Simulation summary

compound	symmetry	theory	density ρ [g cm⁻³]	energy relative to competing phases [meV atom⁻¹]	cohesive energy [eV atom⁻¹]
HgBe3O4	I-4m2	r2SCAN+rVV10	6.61	170	5.18